Computed values

* TaZr₃Y₃N₈ [R-3m]: r²SCAN intensity reflection coefficient at 450 nm 23 %, intensity reflection coefficient at 550 nm 12 %, intensity reflection coefficient at 633 nm 6 %, intensity reflection coefficient at 650 nm 5 %
* Rh₆YSb₄ [P-6m2]: r²SCAN intensity reflection coefficient at 450 nm 44 %, intensity reflection coefficient at 550 nm 53 %, intensity reflection coefficient at 633 nm 51 %, intensity reflection coefficient at 650 nm 50 %
* InNiSc₂ [P4/mmm]: r²SCAN intensity reflection coefficient at 450 nm 45 %, intensity reflection coefficient at 550 nm 44 %, intensity reflection coefficient at 633 nm 41 %, intensity reflection coefficient at 650 nm 41 %
* ScCoPdGa [F-43m]: r²SCAN intensity reflection coefficient at 450 nm 40 %, intensity reflection coefficient at 550 nm 52 %, intensity reflection coefficient at 633 nm 49 %, intensity reflection coefficient at 650 nm 51 %
* GaCuHf₄ [P4/mcc]: r²SCAN intensity reflection coefficient at 450 nm 46 %, intensity reflection coefficient at 550 nm 50 %, intensity reflection coefficient at 633 nm 55 %, intensity reflection coefficient at 650 nm 56 %
* ZnV₄C₂S [P-6m2]: r²SCAN intensity reflection coefficient at 450 nm 60 %, intensity reflection coefficient at 550 nm 53 %, intensity reflection coefficient at 633 nm 51 %, intensity reflection coefficient at 650 nm 52 %
* Ba2Si [P-62m]: r²SCAN intensity reflection coefficient at 450 nm 47 %, intensity reflection coefficient at 550 nm 46 %, intensity reflection coefficient at 633 nm 49 %, intensity reflection coefficient at 650 nm 50 %
* Ga₈InRu₃Y₃ [Pm-3m]: r²SCAN intensity reflection coefficient at 450 nm 50 %, intensity reflection coefficient at 550 nm 55 %, intensity reflection coefficient at 633 nm 55 %, intensity reflection coefficient at 650 nm 57 %
* La2Pt3AgSn4 [P-4m2]: r²SCAN intensity reflection coefficient at 450 nm 39 %, intensity reflection coefficient at 550 nm 50 %, intensity reflection coefficient at 633 nm 49 %, intensity reflection coefficient at 650 nm 48 %
* Ru₄HfSc₃ [R-3m]: r²SCAN intensity reflection coefficient at 450 nm 41 %, intensity reflection coefficient at 550 nm 46 %, intensity reflection coefficient at 633 nm 38 %, intensity reflection coefficient at 650 nm 36 %
* CoYBC [P4/nmm]: r²SCAN intensity reflection coefficient at 450 nm 48 %, intensity reflection coefficient at 550 nm 45 %, intensity reflection coefficient at 633 nm 51 %, intensity reflection coefficient at 650 nm 53 %
* Y₂C₂Te [C2/c]: r²SCAN intensity reflection coefficient at 450 nm 28 %, intensity reflection coefficient at 550 nm 30 %, intensity reflection coefficient at 633 nm 37 %, intensity reflection coefficient at 650 nm 39 %
* BaLaSe2 [R-3m]: r2SCAN+rVV10 intensity reflection coefficient at 450 nm 10 %, intensity reflection coefficient at 550 nm 6 %, intensity reflection coefficient at 633 nm 13 %, intensity reflection coefficient at 650 nm 14 %
* Sn₂Ir₂Sc [Pmmn]: r²SCAN intensity reflection coefficient at 450 nm 43 %, intensity reflection coefficient at 550 nm 46 %, intensity reflection coefficient at 633 nm 48 %, intensity reflection coefficient at 650 nm 48 %
* Nb₂YGe₂ [I4/mmm]: r²SCAN intensity reflection coefficient at 450 nm 50 %, intensity reflection coefficient at 550 nm 53 %, intensity reflection coefficient at 633 nm 54 %, intensity reflection coefficient at 650 nm 54 %
* VTaSi [P-62m]: r²SCAN intensity reflection coefficient at 450 nm 54 %, intensity reflection coefficient at 550 nm 58 %, intensity reflection coefficient at 633 nm 60 %, intensity reflection coefficient at 650 nm 60 %